First-principles data

formula & space group & system & method & remark & result \\
\hline
tungstenite (tungsten(IV) sulfide) & P6$_3$/mmc & N at the S position neighboring H at an interstitial site ($\mathrm{N_{S}}$–$\mathrm{H_{i}}$), C_3v-symmetric center with charge 0, 2H host at measured lattice parameters & RPBE & - & bond length r(N–H) in the defect centre 1.020 Å \\
clean Co(0001) & - & N atom (bonded to H, C and N) of intact adsorbed 1,2,4-triazole, surface coverage 1.19 nm⁻² & r2SCAN+rVV10 & - & r(N-H) 1.02 Å; r(N-C) 1.34 Å; bond length d(N-N) 1.35 Å; z coordinate relative to the highest non-hydrogen atom of the slab without adsorbate 2.9 Å \\
bare Pt(111) & - & N atom (in NH; bonded to H, and to 3 Pt of the surface) of the adsorbed product of the step NH2* → NH* + H* (earlier: NH2 is adsorbed alone), coverage 0.94 per nm² & r2SCAN+rVV10 & the program warned about the relaxation's electronic state; the product may have lower forms & r(N-H) 1.02 Å; adsorbate–surface N–Pt bond length 1.99 Å; z coordinate relative to the highest non-hydrogen atom of the slab without adsorbate 1.1 Å \\
OH/H-terminated Si(100)-(2×1) (one of each per dimer, all OH on the same side of the dimer row) & - & N atom (in a molecule with no bond to the surface; bonded to H and 2 C; accepting an H bond from O, donating an H bond to O) of intact adsorbed HNMe2, surface coverage 0.85 nm⁻² & r2SCAN+rVV10 & the surface is metastable, as it has a lower form & r(N-H) 1.02 Å; r(N-C) 1.46 Å; length of the hydrogen bond accepted from oxygen, measured between H and the acceptor 1.55 Å; d(H···O) of the donated H-bond 1.99 Å; z coordinate relative to the highest non-hydrogen atom of the slab without adsorbate 1.5 Å \\